Computed values

Q: What does SevenNet-0 (machine-learned potential) give for an orthorhombic ordered Sn0.25Si0.25Ge0.5(010) slab (space group Imm2, #44) (film thickness: 13.6 Å, termination: H)?
A: The excess energy per unit surface area vs. the bulk and free H2 molecules is 0.204 J/m2.

Task: estimate the vdW-DF3-opt1 result for an orthorhombic ordered Sn0.25Ge0.75(001) slab (space group Cmcm, #63) (film thickness: 8.3 Å, termination: H) (remark: doubtful: it includes the strain energy of another functional's geometry).
Answer: excess energy per unit surface area vs. the bulk and free H2 molecules 0.440 J/m2

Q: What does r²SCAN give for a monoclinic ordered Si0.5Ge0.5(010) slab (space group Cm, #8) (film thickness: 5.9 Å, termination: H)?
A: The excess energy per unit surface area vs. the bulk and free H2 molecules is 0.230 J/m2.

Task: estimate the PET-MAD-S 1.6 (machine-learned potential) result for a monoclinic Ge2Si(001) slab (space group P2/m, #10) (film thickness: 9.7 Å, termination: H).
Answer: excess energy per unit surface area vs. the bulk and free H2 molecules 0.360 J/m2

Q: What does rev-vdW-DF2 give for the (10-10) surface of Ge5Si (space group P-62m) (11.9 Å film, hydrogen-capped) (remark: doubtful: it includes the strain energy of another functional's geometry)?
A: The excess energy per unit surface area vs. the bulk and free H2 molecules is 0.517 J/m2.

Task: estimate the MACE-MPA-0 (machine-learned potential) result for a (100) slab of tetragonal tin germanide (SnGe2) (space group I-4m2, #119) (film thickness: 8.4 Å, termination: H).
Answer: excess energy per unit surface area vs. the bulk and free H2 molecules 0.347 J/m2

Q: What does PET-MAD-S 1.6 (machine-learned potential) give for a hexagonal diamond silicon(10-11) slab (film thickness: 7.3 Å, termination: H)?
A: The excess energy per unit surface area vs. the bulk and free H2 molecules is 0.387 J/m2.

Q: What does PET-OMAD-S (machine-learned potential) give for a monoclinic Ge2SiSn3(010) slab (space group Cm, #8) (film thickness: 6.4 Å, termination: H)?
A: The excess energy per unit surface area vs. the bulk and free H2 molecules is 0.374 J/m2.

Task: estimate the SCAN+rVV10 result for a diamond cubic tin(311) slab (film thickness: 9.9 Å, termination: H).
Answer: excess energy per unit surface area vs. the bulk and free H2 molecules 0.741 J/m2

Task: estimate the r²SCAN result for a monoclinic GeSi2Sn3(010) slab (space group Cm, #8) (film thickness: 6.4 Å, termination: H).
Answer: excess energy per unit surface area vs. the bulk and free H2 molecules 0.281 J/m2

Q: What does LAK give for the (100) surface of SnGe4Si (space group I-4m2) (4.1 Å film, hydrogen-capped) (remark: doubtful: it includes the strain energy of another functional's geometry)?
A: The excess energy per unit surface area vs. the bulk and free H2 molecules is 0.225 J/m2.

Task: estimate the GGA-PBEsol result for a monoclinic Ge2Si3Sn(010) slab (space group Cm, #8) (film thickness: 6.0 Å, termination: H).
Answer: excess energy per unit surface area vs. the bulk and free H2 molecules 0.243 J/m2